First-principles data

## bare Ge(100), with buckled dimers (p(2×2)), band of the symmetric N-C stretch of CH3 bonded to N (the lower in wavenumber of 2 such; one mode per cell) at the reacting site after the step Hf(NMe2)4 → Hf(NMe2)3* + NMe2*, 1.3 nm² cell
rev-vdW-DF2 results
remark: the product may have lower forms
⟨d⟩ of the stretching bonds: 1.477 Å

## OH-terminated α-cristobalite SiO2(101) with 4.9 single Si-OH groups per nm², band of the Si-O stretch of O bonded to Mo and Si (mixed with the rock of CH3 bonded to N; one mode per cell) at the reacting site after the step O-H* + Mo(NtBu)2(NMe2)2 → O-Mo(NtBu)2(NMe2)* + HNMe2, supercell cross-section 1.6 nm²
rev-vdW-DF2 results
remark: the product may have lower forms
⟨d⟩ of the stretching bonds: 1.609 Å